r2SCAN+rVV10 gives one H2 molecule in BPSG with an atomic ratio B:P:Si = 3:2:14 (modeled as Si28B6P4O75) (lowest-energy solute site in one amorphous cell, centred 3.06 Å from the nearest atom of the solute-free host, minimum solute–host separation r(H–O) = 2.73 Å) (remark: not checked against measurements; the glass is a bond-switching model) a gas insertion energy E_ins (w.r.t. the free gas, negative for binding) of -0.16 eV and a change in zero-point energy on dissolution of 0.06 eV.

RPBE on r2SCAN geometries predicts that an extra Ag atom in amorphous W2N (relaxed from the largest voids, mean over sites) (remark: not checked against measurements; a learned potential made the glass; the glass settled further at some sites) has a dissolution energy relative to bulk Ag of 1.51 eV.

r2SCAN+rVV10 predicts that one Ne atom in H-containing amorphous SiBCN (8 at.% H, simulated as Si28B24N54C8H10) (lowest-energy solute site in one amorphous cell, centred 2.4 Å from the nearest atom of the solute-free host, minimum solute–host separation r(Ne–H) = 2.42 Å) (remark: not checked against measurements; the glass is a bond-switching model) has a gas insertion energy E_ins (w.r.t. the free gas, negative for binding) of -0.16 eV and a change in zero-point energy on dissolution of 0.01 eV.

PBEsol on rescaled r2SCAN geometries gives I in an interstitial position (I_i) in intermetallic CuAl2 (space group I4/mcm, No. 140) (preferred site, I chemical potential from I2(g)) (remark: not checked against measurements; the small cell strains the interstitial, raising its energy) a solution energy without ZPE correction of 3.92 eV and an energy of dissolution (r2SCAN ZPVE included) of 3.93 eV.

optB86b-vdW on r2SCAN geometries predicts that Zn in an interstitial position (Zn_i) in tantalum silicide TaSi2 (space group P6222, No. 180) (remark: not checked against measurements) has a dissolution energy of Zn, referenced to bulk Zn of 3.86 eV.

DFT (r2SCAN) gives Al-site Mg (MgAl) in intermetallic Al3Sc (space group Pm-3m, No. 221) (chemical potentials bounded by the elemental phases or spontaneous vacancy formation, competing compounds not considered) (remark: not checked against measurements) a Mg impurity formation energy in the Al-rich limit, referenced to bulk Mg of 0.50 eV and a Mg impurity formation energy in the Sc-rich limit, referenced to bulk Mg of -0.16 eV.

r2SCAN+rVV10 on r2SCAN geometries gives an extra Ru atom in silicon-rich hydrogenated amorphous silicon nitride (SiN:H) with 13% H (charge +1, Fermi level at mid-gap, mean over cells' lowest sites) (remark: not checked against measurements; the glass is a bond-switching model) a dissolution energy relative to bulk Ru of 1.51 eV and an E_sol vs. isolated Ru atom of -5.17 eV.

PBEsol on r2SCAN geometries gives Ni interstitial in a-Si3N4 (q = +1, midgap Fermi level, mean over the most stable site in each supercell) (remark: not checked against measurements; a learned potential made the glass; the guest binds to a flaw of the glass in some cells) a dissolution energy relative to bulk Ni of 1.47 eV and an E_sol vs. isolated Ni atom of -3.98 eV.

optB86b-vdW on r2SCAN geometries predicts that Co in an interstitial position (Co_i) in nickel silicide NiSi (space group Pnma, No. 62) (remark: not checked against measurements; it pushes an atom of Ni off its site) has a dissolution energy of Co, referenced to bulk Co of 0.48 eV.

r2SCAN+rVV10 on rescaled r2SCAN geometries gives O trapped at a vacancy of Ti in TiAl (space group P4/mmm) (O next to 2 Al and 3 Ti, including the vacancy's formation, O taken from H2O with release of H2, removed Ti referred to the pure element) (remark: not checked against measurements; run without spin, though r2SCAN would give the crystal moments) a solution energy without ZPE correction of 0.35 eV and an energy of dissolution (r2SCAN ZPVE included) of 0.11 eV.

PBEsol on r2SCAN geometries predicts that Ta-site Mn (MnTa) in tantalum carbide TaC (space group Fm-3m, No. 225) (chemical potentials bounded by the elemental phases or spontaneous vacancy formation, competing compounds not considered) (remark: not checked against measurements) has a Mn impurity formation energy in the Ta-rich limit, referenced to bulk Mn of 1.57 eV and a Mn impurity formation energy in the C-rich limit, referenced to bulk Mn of 1.14 eV.

PBEsol on r2SCAN geometries gives interstitial Ru in Mo2N (space group I41/amd) (remark: not checked against measurements; the host's order may not be its lowest; the perfect host can distort, which makes this less sure; a lower, rearranged form of the interstitial may be missing; a lower, disordered structure isn't counted) a dissolution energy of Ru, referenced to bulk Ru of 5.17 eV.

r2SCAN+rVV10 predicts that one HF molecule in H-containing amorphous SiOCN (11 at.% H, simulated as Si40O40N18C10H14) (lowest-energy solute site in one amorphous cell, centred 1.89 Å from the nearest atom of the solute-free host, minimum solute–host separation r(H–O) = 1.56 Å) (remark: not checked against measurements; the glass is a bond-switching model; for the intact gas, which may also react with the glass) has a gas insertion energy E_ins (w.r.t. the free gas, negative for binding) of -0.75 eV and a change in zero-point energy on dissolution of 0.07 eV.

DFT (r2SCAN) predicts that Ar bound to the Ti vacancy in titanium nitride TiN (space group Fm-3m, No. 225) (Ar adjacent to 6 N and 12 Ti, E_f(vacancy) included, reference states: Ar gas for the solute, pure Ti for the removed atom) (remark: not checked against measurements) has a solution energy without ZPE correction of 11.24 eV and a zero-point-corrected energy of solution ΔE_sol of 11.31 eV.

DFT (r2SCAN) gives H in an interstitial position (H_i) in molybdenum nitride MoN (space group Pnma, No. 62) (most favorable position, H surrounded by 3 Mo and 4 N atoms, with respect to H in gaseous H2) (remark: not checked against measurements; the defect's cell may have distorted, which slightly raises its energy) a solution energy without ZPE correction of 1.92 eV and a zero-point-corrected energy of solution ΔE_sol of 2.05 eV.

DFT (r2SCAN) gives F in an interstitial position (F_i) in intermetallic IrAl (space group Pm-3m, No. 221) (energetically preferred site, F with 2 Al and 2 Ir neighbors, HF as the F source, H2 released) (remark: not checked against measurements; the real crystal is probably full of vacancies, unlike this ideal one) a solution energy without ZPE correction of 4.79 eV and a zero-point-corrected energy of solution ΔE_sol of 4.75 eV.

PBEsol on rescaled r2SCAN geometries gives C in an interstitial position (C_i) in intermetallic RuAl (space group Pm-3m, No. 221) (lowest-energy site, C coordinated by 2 Al and 4 Ru, C referenced to diamond) (remark: not checked against measurements) a solution energy without ZPE correction of 1.22 eV.

PBE0-D3(BJ) on r2SCAN+rVV10 geometries predicts that one CO molecule in standard-density a-SiO2 network prepared by the bond-switch technique (lowest-energy solute site in one amorphous cell, centred 3.27 Å from the nearest atom of the solute-free host, minimum solute–host separation r(C–O) = 3.09 Å) (remark: not checked against measurements; the glass is a bond-switching model) has a gas insertion energy E_ins (w.r.t. the free gas, negative for binding) of -0.34 eV.

rev-vdW-DF2 on r2SCAN+rVV10 geometries predicts that one CH4 molecule in CH2-bridged OSG (SiCOH) with CH2 at 25% of the bridging sites (modeled as Si32C16O48H32) (site of lowest insertion energy in one supercell, nearest atom of the unperturbed glass 3.17 Å from its center, tightest contact H–H 2.69 Å) (remark: not checked against measurements; the glass is a bond-switching model) has a gas insertion energy E_ins (w.r.t. the free gas, negative for binding) of -0.31 eV.

r2SCAN+rVV10 on r2SCAN geometries gives K interstitial in a-La2O3 (q = +1, midgap Fermi level, mean over the most stable site in each supercell) (remark: not checked against measurements; a learned potential made the glass; the glass settled further in some cells) a dissolution energy relative to bulk K of -1.25 eV and an E_sol vs. isolated K atom of -2.17 eV.

r2SCAN+rVV10 gives one CH4 molecule in carbon-doped oxide (SiCOH) with two CH3 for every three Si (amorphous Si27C18O45H54 model) (site of lowest insertion energy in one supercell, nearest atom of the unperturbed glass 2.85 Å from its center, tightest contact H–H 2.64 Å) (remark: not checked against measurements; the glass is a bond-switching model) a gas insertion energy E_ins (w.r.t. the free gas, negative for binding) of -0.24 eV and a change in zero-point energy on dissolution of 0.03 eV.

RPBE on r2SCAN geometries gives Al-site Fe (FeAl) in intermetallic NiAl (space group Pm-3m, No. 221) (remark: not checked against measurements) a defect formation energy of dissolved Fe, chemical potentials fixed by bulk Fe and bulk Al of 1.35 eV.

DD-PBE0 on r2SCAN geometries gives Pb interstitial in a-InGaZnO4 (q = +2, midgap Fermi level, mean over the most stable site in each supercell) (remark: not checked against measurements; a learned potential made the glass) an E_sol vs. isolated Pb atom of -4.84 eV.

RPBE on rescaled r2SCAN geometries predicts that N bound to the Al vacancy in intermetallic TiAl3 (space group I4/mmm, No. 139) (lowest-energy Al site, N coordinated by 3 Al and 2 Ti, vacancy formation energy included, N from NH3 with H2 released, Al referenced to the pure element) (remark: not checked against measurements) has a solution energy without ZPE correction of 1.77 eV and an energy of dissolution (r2SCAN ZPVE included) of 1.36 eV.

RPBE on rescaled r2SCAN geometries gives B bound to the Ni vacancy in intermetallic Ni3Al (space group Pm-3m, No. 221) (B next to 5 Ni, including the vacancy's formation, B taken from α-rhombohedral B, removed Ni referred to the pure element) (remark: not checked against measurements; run without spin, though r2SCAN would give the crystal moments) a solution energy without ZPE correction of 0.38 eV.

RPBE on r2SCAN geometries gives Ru interstitial in a-W2N (relaxed from the largest voids, site-averaged) (remark: not checked against measurements; a learned potential made the glass) a dissolution energy relative to bulk Ru of 0.31 eV.

optB86b-vdW on r2SCAN geometries gives N-site Sn (SnN) in titanium aluminum nitride TiAlN2 (space group I41/amd, No. 141) (chemically ordered alloy) (remark: not checked against measurements) an E_sol(Sn) vs. bulk Sn and N2 of 13.22 eV.

r2SCAN+rVV10 on rescaled r2SCAN geometries predicts that B in an interstitial position (B_i) in W (space group Im-3m, No. 229) (energetically preferred site, surrounded by 6 W, B chemical potential set by rhombohedral α-B) (remark: the same calculation in r2SCAN missed its lab check on heats of solution) has a solution energy without ZPE correction of 2.28 eV.

RPBE on r2SCAN geometries predicts that Ta on Ti's site in TiSi2 (space group Fddd) (rich limits set by the pure elements or spontaneous vacancies, ignoring other compounds) (remark: not checked against measurements) has a Ta impurity formation energy in the Ti-rich limit, referenced to bulk Ta of 0.12 eV and a Ta impurity formation energy in the Si-rich limit, referenced to bulk Ta of -1.43 eV.

RPBE gives vacancy-trapped boron in Co (space group Fm-3m, No. 225) (ferromagnetic, B next to 12 Co, including the vacancy's formation, B taken from α-rhombohedral B) (remark: not checked against measurements) a solution energy without ZPE correction of 1.05 eV.

DD-PBE0 on r2SCAN geometries predicts that Pb interstitial in a-Al2O3 (q = +2, midgap Fermi level, mean over the most stable site in each supercell) (remark: not checked against measurements; a learned potential made the glass; the glass settled further in some cells) has an E_sol vs. isolated Pb atom of -1.64 eV.

PBEsol on r2SCAN geometries predicts that Co interstitial in a-TiO2 (q = +2, midgap Fermi level, mean over the most stable site in each supercell) (remark: not checked against measurements; a learned potential made the glass) has a dissolution energy relative to bulk Co of -0.52 eV and an E_sol vs. isolated Co atom of -6.34 eV.